Al2Te2S in P21/c was studied in r²SCAN+rVV10, where its density equals 3.68 g/cm³, its energy above competing phases equals 41 meV/atom and its cohesive energy equals 3.85 eV/atom.
Cu2FeAlSe4 (copper iron aluminum selenide) in I-42m was studied in HSE, where its calculated band gap equals 1.16 eV.
LiCuP2N4 in I-4 was studied in HSE, where its calculated band gap equals 3.25 eV.
NaAgFe2S4 (sodium silver iron sulfide) in Pc was studied in HSE, where its calculated least direct gap equals 2.26 eV.